DFT results

formula	symmetry	case	theory	remark	A_iso(⁶⁹Ga) [MHz]	Ga-69 dipolar hyperfine constant A_dip (A∥ = A_iso + 2A_dip) [MHz]
zincblende gallium(III) arsenide	F-43m, #216	Ta at an interstitial site, charge +1, spin 1, about C3v symmetry, nucleus: Ga with 4 As at 2.39 to 2.61 Å and 1 Ta at 2.52 Å, 2.52 Å from the atom with the most spin	HSE06	the isotropic part lacks core polarization	-129	-0.17
α-gallium(III) nitride	-	defect pair of a substitutional Cd impurity at the Ga site and Li at an interstitial site, charge +1, spin 1/2, about Cs symmetry, nucleus: Ga with 4 N at 1.94 Å, 1.94 Å from the atom with the most spin, mean of 2 alike	DD-PBE0 on HSE06 geometries	the isotropic part lacks core polarization	-86.9	2.36
monoclinic gallia	-	defect pair of a substitutional N impurity at the O site and a substitutional Sn impurity at the Ga site, charge +1, spin 1/2, on the Ga site with 6 O at a mean 2.00 Å and the O site with 3 Ga at a mean 1.87 Å, about Cs symmetry, nucleus: Ga with 3 O at 1.82 to 1.85 Å and 1 N at 1.89 Å, 1.89 Å from the atom with the most spin, mean of 2 alike	DD-PBE0 on HSE06 geometries	the isotropic part lacks core polarization	-107	2.36